Calculated properties

Crystal; Space group; System; Theory; Result
Ga4Ni9Mn3; P4/mmm; +1.6% biaxial strain parallel to (001); PBE; "unit-cell edge length a 5.457 Å; unit-cell parameter c 6.524 Å; density 8.308 g cm⁻³; average distance from each atom to its closest neighbor 2.515 Å; shortest bond length from Ga to its first coordination sphere 2.513 Å; longest Ga–neighbour distance in the first coordination sphere 2.729 Å"
ZrHfCa2S6; R3; -; B3LYP; calculated band gap E_g 2.88 eV
Ga2InN3; Cm; -2% biaxial strain parallel to (001); PET-OMAD-S (machine-learned potential); "strain energy 8.752 meV atom⁻¹; mean in-plane stress σ_∥ (positive = tensile) -5.699 GPa"
AlMn3C; Pm-3m; spin-restricted; rSCAN; electronic DOS in a window of about ±0.4 eV centered on the Fermi energy 1.448 states/eV per atom